tetragonal AuCdSb (P4/nmm, no. 129), at 1 GPa | LDA | density of states at the Fermi level: 0.274 states/eV per atom
γ′-Fe4C (Pm-3m), +3% biaxial strain in the (001) plane | LDA | density of states at the Fermi level: 1.173 states/eV per atom | spin polarization near E_F: -70.72 % | largest local magnetic moment (spin contribution): 3.046 μ_B